DFT results

r²SCAN run on MnFe2Ni (I4/mmm) finished: (ρλ)_max (worst transport axis) = 11.6 ×10⁻¹⁶ Ω m², transport spin polarization Pt = -3 %
r2SCAN+rVV10 run on Ba4Zn3Bi8 (P-4m2) finished: (ρλ)_max (worst transport axis) = 421 ×10⁻¹⁶ Ω m²
r²SCAN run on Nb2RhIr5 (Pbam) finished: (ρλ)_max (worst transport axis) = 18.0 ×10⁻¹⁶ Ω m²
r²SCAN run on V3Mo2Cr2 (C2/m) finished: (ρλ)_max (worst transport axis) = 16.8 ×10⁻¹⁶ Ω m²
r²SCAN run on SrCaPd2Ga2 (P-3m1) finished: (ρλ)_max (worst transport axis) = 26.1 ×10⁻¹⁶ Ω m²
r²SCAN run on Sc2MgZrRh4 (R-3m) finished: (ρλ)_max (worst transport axis) = 23.2 ×10⁻¹⁶ Ω m²
r2SCAN+rVV10 run on Sr3YSe4 (Cmmm) finished: (ρλ)_max (worst transport axis) = 36.5 ×10⁻¹⁶ Ω m²
r²SCAN run on La3Ga5Al6 (Pmmn) finished: (ρλ)_max (worst transport axis) = 51.5 ×10⁻¹⁶ Ω m²
r²SCAN run on CaYSc2S4 (P2/m) finished: (ρλ)_max (worst transport axis) = 15.3 ×10⁻¹⁶ Ω m²
r²SCAN run on Sc2GeSi (P21/m) finished: (ρλ)_max (worst transport axis) = 55.6 ×10⁻¹⁶ Ω m²
r2SCAN+rVV10 run on Ta2Se3 (C2/m) finished: (ρλ)_max (worst transport axis) = 131 ×10⁻¹⁶ Ω m²
r²SCAN run on Au2Sn (Pnma) finished: (ρλ)_max (worst transport axis) = 12.9 ×10⁻¹⁶ Ω m²
r²SCAN run on La4AgGa (P4/mcc) finished: (ρλ)_max (worst transport axis) = 30.8 ×10⁻¹⁶ Ω m²
r²SCAN run on Pt8Zn2Si (C2/m) finished: (ρλ)_max (worst transport axis) = 18.3 ×10⁻¹⁶ Ω m²
r²SCAN run on Nb2VRu3 (Pmma) finished: (ρλ)_max (worst transport axis) = 48.7 ×10⁻¹⁶ Ω m²
r²SCAN run on Sc5Mg2Ir2In (P4/mbm) finished: (ρλ)_max (worst transport axis) = 20.7 ×10⁻¹⁶ Ω m²